Calculated properties

rhombohedral sodium azide(11-20), 10.9 Å thick by TM (remark: doubtful) → electron affinity 3.2 eV
HfPd<sub>2</sub>Ag [#123], Zr on the Hf site (Zr<sub>Hf</sub>), substituted fraction x = 1/8 by DFT-HSE06 → substitution energy 0.1 eV
Mg<sub>5</sub>Ni [#189], neutral Mg vacancy (V<sub>Mg</sub>) (next to 10 Mg and 2 Ni), supercell of 36 atoms by MS-B86bl → density of states within about 0.4 eV of the Fermi level 0.457 states/eV per atom
NaLiBeGeSe<sub>4</sub> [#82] by HSE03 (remark: doubtful: the cell and its end members may not have kept one structure) → energy of mixing from Na2BeGeSe4 and Li2BeGeSe4 in the I-4 structure 11.84 meV/atom
kesterite Cu<sub>2</sub>ZnGeTe<sub>4</sub>, Re on the Cu site (Re<sub>Cu</sub>) (site 2 of 2), substituted fraction x = 1/8 by optB88-vdW (remark: doubtful: it includes the strain energy of another functional's geometry) → substitution energy 3.0 eV
Au<sub>4</sub>ZnGe [#70] by PET-OMat-S (machine-learned potential) (remark: doubtful: it relaxed to a cell whose proportions differ from the given one's by over 8%) → bulk modulus 79 GPa
Hf<sub>2</sub>Fe<sub>7</sub> [#12], neutral Fe vacancy (V<sub>Fe</sub>) (site 1 of 3), supercell of 36 atoms by DFT-PBEsol → density of states within about 0.4 eV of the Fermi level 1.074 states/eV per atom, spin polarisation near the Fermi level -18.71 %, net spin moment of the cell 48.68 μB, largest spin moment on one atom 2.140 μB
Mg2La8In [C2/m], (001) surface, 15.2 Å film by DFT-r2SCAN → mean distance to the nearest neighbour 3.359 Å, distance between the film's outermost nuclei 13.64 Å, shortest distance between two atoms 3.242 Å